First-principles data

According to r2SCAN, tetragonal Ta4FeCo in I422, tetragonal has an average volume per atom of 15.6 Å^3/atom.